{"compound": "amorphous HfO2 surface with an OH density of 6.7 nm⁻²", "system": "reaction Hf(NMe2)4 → HfC8H24N4(H)* (in which the surface's O-H bond parts, with what it took from the surface in brackets; Hf(NMe2)4 = tetrakis(dimethylamido)hafnium) at a full inhibitor layer of pinacolborane (bound by HBpin + H* → BC6H12O2* + H2; 3.3 per nm²), at a gas pressure of 10 Pa, in a 1.19 nm² simulation cell", "method": "transition-state theory on rev-vdW-DF2//r²SCAN+rVV10", "remark": "not checked against measurements; a higher saddle may lie on the way; one patch of a glass that a learned potential made; the product can fall back, so it assumes a further step that takes 1 s; with estimated vibrations", "log10 of the net rate per site in s⁻¹, ignoring competing reactions (150 °C)": -42.2, "log10 of the net rate per site in s⁻¹, ignoring competing reactions (250 °C)": -38.1, "log10 of the net rate per site in s⁻¹, ignoring competing reactions (350 °C)": -35.3}